First-principles data

- rock-salt calcium telluride: DFT-r2SCAN density 4.28 g/cm³, energy above competing phases -1004 meV/atom, cohesive energy 4.10 eV/atom [experimental value: density 4.33 g/cm³ (B1), cohesive energy 662 kJ/mol, or 3.43 eV per atom (heats of formation)]
- Bi3SbSe6 in P21/m: r²SCAN+D4 density 6.88 g/cm³, energy above competing phases 22 meV/atom
- ordered Hf1.5Zr0.5N in C2/m: DFT-PBEsol density 11.77 g/cm³, energy above competing phases 26 meV/atom, states at Fermi level 0.94 per eV per atom
- LiZn2GaSe4 in I-42m: DFT-r2SCAN density 4.74 g/cm³, energy above competing phases 2 meV/atom, cohesive energy 3.14 eV/atom
- ordered CuIn0.5Al0.5SeS in P1: r²SCAN+rVV10 density 4.84 g/cm³, energy above competing phases 41 meV/atom, cohesive energy 3.98 eV/atom
- Ti8Ga4CN3 in P-3m1: DFT-r2SCAN density 5.69 g/cm³, energy above competing phases 2 meV/atom, cohesive energy 5.63 eV/atom, states at Fermi level 0.41 per eV per atom
- AuSi7O16 in C2: DFT-r2SCAN density 3.09 g/cm³, energy above competing phases 99 meV/atom, cohesive energy 5.96 eV/atom
- ErCu4Ag in F-43m: r²SCAN+rVV10 density 10.23 g/cm³, energy above competing phases -55 meV/atom, states at Fermi level 0.55 per eV per atom
- Cu2CdSiTe3S in Cm: r²SCAN+rVV10 density 5.63 g/cm³, energy above competing phases 44 meV/atom, cohesive energy 3.41 eV/atom
- Zr3Cu3O in Fd-3m: r²SCAN+rVV10 density 7.78 g/cm³, energy above competing phases 50 meV/atom, cohesive energy 5.68 eV/atom, states at Fermi level 0.74 per eV per atom
- Cd2Pb2As3N in C2: r²SCAN+rVV10 density 7.11 g/cm³, energy above competing phases 291 meV/atom, cohesive energy 2.70 eV/atom, states at Fermi level 0.03 per eV per atom
- Gd7GaMo12O48 in Cm: DFT-r2SCAN density 4.43 g/cm³, energy above competing phases 24 meV/atom, cohesive energy 6.05 eV/atom
- Ba24VMo7O48 in P1: DFT-r2SCAN density 6.16 g/cm³, energy above competing phases 23 meV/atom, cohesive energy 5.67 eV/atom
- Bi4InSe5S2 in C2/m: r²SCAN+rVV10 density 7.20 g/cm³, energy above competing phases 71 meV/atom, cohesive energy 3.14 eV/atom, states at Fermi level 0.51 per eV per atom
- half-Heusler ZrIrAs: DFT-r2SCAN density 10.37 g/cm³, energy above competing phases -44 meV/atom, cohesive energy 6.29 eV/atom
- manganese phosphorus triselenide in R-3: r²SCAN+rVV10 density 4.58 g/cm³, energy above competing phases -61 meV/atom, cohesive energy 3.53 eV/atom
- InAl2As3 in Cc: DFT-r2SCAN density 4.44 g/cm³, energy above competing phases 4 meV/atom, cohesive energy 3.58 eV/atom
- BaZnSb2 in P4/nmm: r²SCAN+rVV10 density 6.23 g/cm³, cohesive energy 3.13 eV/atom, states at Fermi level 0.102 per eV per atom [experimental value: BaZnSb2 (SrZnBi2 type, I4/mmm): density 6.12 g/cm³ (single crystal, X-ray density, X-ray diffraction)]
- Ti2SbS6 in C2/m: r²SCAN+rVV10 density 3.57 g/cm³, energy above competing phases 46 meV/atom, cohesive energy 4.51 eV/atom, states at Fermi level 0.23 per eV per atom
- ordered Mg0.75Hg0.25Te in I-42m: r²SCAN+rVV10 density 4.83 g/cm³, energy above competing phases 10 meV/atom, cohesive energy 2.83 eV/atom
- Sr6SnO8 in Fm-3m: DFT-r2SCAN density 4.93 g/cm³, energy above competing phases 31 meV/atom, cohesive energy 5.24 eV/atom
- ScNi27Si26 in Pm-3m: DFT-r2SCAN density 6.53 g/cm³, energy above competing phases 246 meV/atom, cohesive energy 4.91 eV/atom, states at Fermi level 0.25 per eV per atom
- Sc5Rh2Ga4 in Pbam: DFT-r2SCAN density 5.91 g/cm³, energy above competing phases 29 meV/atom, cohesive energy 4.66 eV/atom, states at Fermi level 0.53 per eV per atom
- Ba2CdAs2 in Cmc21: DFT-r2SCAN density 5.42 g/cm³, energy above competing phases -69 meV/atom, cohesive energy 3.33 eV/atom
- WRu3In2 in Cmmm: DFT-r2SCAN density 12.49 g/cm³, energy above competing phases 103 meV/atom, cohesive energy 5.31 eV/atom, states at Fermi level 0.16 per eV per atom
- NiPtO2 in R-3m: r²SCAN+U density 10.96 g/cm³, energy above competing phases 2 meV/atom, states at Fermi level 0.35 per eV per atom
- PrPd3S4 in Pm-3n: DFT-r2SCAN density 6.34 g/cm³, energy above competing phases -25 meV/atom, states at Fermi level 0.44 per eV per atom
- BaYAgSe3 in Cmcm: DFT-r2SCAN density 5.80 g/cm³, energy above competing phases -15 meV/atom, cohesive energy 4.58 eV/atom
- Mg4Ga2N in I41/amd: DFT-r2SCAN density 3.69 g/cm³, energy above competing phases -2 meV/atom, cohesive energy 2.91 eV/atom, states at Fermi level 0.11 per eV per atom
- VAu4 in I4/m: DFT-r2SCAN density 16.33 g/cm³, energy above competing phases 19 meV/atom, cohesive energy 3.73 eV/atom, states at Fermi level 0.41 per eV per atom
- MnV2TeO7 in P-1: DFT-r2SCAN density 4.62 g/cm³, energy above competing phases 18 meV/atom, cohesive energy 5.30 eV/atom
- CsRe(PO4)2 in P-3: DFT-r2SCAN density 4.45 g/cm³, energy above competing phases 20 meV/atom, cohesive energy 5.31 eV/atom